Calculated properties

The (10-11) surface of SmRu2 [P63/mmc] (ending in half a plane of Ru over SmRu) was studied in r2SCAN meta-GGA, where its work function φ equals 3.07 eV.
The (1 0 0) surface plane of monoclinic Hf₃Ba₂O₈ [C2/m] (outermost layer Ba, subsurface 4 O) was studied in r2SCAN meta-GGA, where its Δz of surface Ba (positive away from the slab center) equals -0.27 Å.